Calculated properties

## crystalline SeOF2, molecular crystal, space group Pca21, 4 formula units per primitive cell
rev-vdW-DF2 results
remark: this method missed its lab check on differences between like compounds; probably too high, as the crystal has no thermal expansion or disorder; the crystal's bond lengths may be wrong, to judge by measurements
molar entropy of sublimation at T = 298 K and p = 1 bar: 180 J/(mol K)

## solid Os(C8H10O)(acac)2 (C8H10O has SMILES C1=CC2CC=CC(C1)O2), P-1 molecular solid, 2 f.u. in each primitive cell, hypothetical packing borrowed from the analogous ruthenium compound
rev-vdW-DF2 results
remark: this method missed its lab check on differences between like compounds; probably too high, as the crystal has no thermal expansion or disorder
molar entropy of sublimation at T = 298 K and p = 1 bar: 256 J/(mol K)

## solid C12H27S3Sb (SMILES CC(C)(C)[S][Sb]([S]C(C)(C)C)[S]C(C)(C)C), molecular crystal, space group P63, 2 formula units per primitive cell, an ordered model of a disordered crystal
rev-vdW-DF2 results
remark: this method missed its lab check on differences between like compounds; probably too high, as the crystal has no thermal expansion or disorder
molar entropy of sublimation at T = 298 K and p = 1 bar: 245 J/(mol K)